DFT results

EAM (force field) gives Ni₆PtPd₃ in Pm a K0 of 170 GPa.
PBEsol predicts that TlNa₄I₅ in Immm has a K0 of 17 GPa.
r²SCAN predicts that MnTiTe₈ in P422 (remark: doubtful) has a K0 of 26 GPa.
r²SCAN predicts that HgB₂SnO₆ in R3̄ has a K0 of 145 GPa.
PBEsol predicts that SrRh5P2 in Immm has a K0 of 175 GPa.
PBEsol predicts that WLaN₂ in C2/m (remark: doubtful: it relaxed to a cell whose proportions differ from the given one's by over 8%) has a K0 of 204 GPa.
HSE06 predicts that ZrTiWSi2 in Cmmm has a K0 of 191 GPa.
PET-OMAD-S (machine-learned potential) predicts that ordered MgGeSb₀.₅AsP₀.₅ in C2 has a K0 of 53 GPa.
MACE-MPA-0 (machine-learned potential) gives Ag₅CuAu₂ in I4/mmm a K0 of 97 GPa.
MACE-MPA-0 (machine-learned potential) gives CrTa₈ in I4/mmm a K0 of 210 GPa.
rVV10 predicts that Ta2SnTe6 in C2/m has a K0 of 32 GPa.
PBEsol gives PdBaS₂ in Cmcm a K0 of 47 GPa.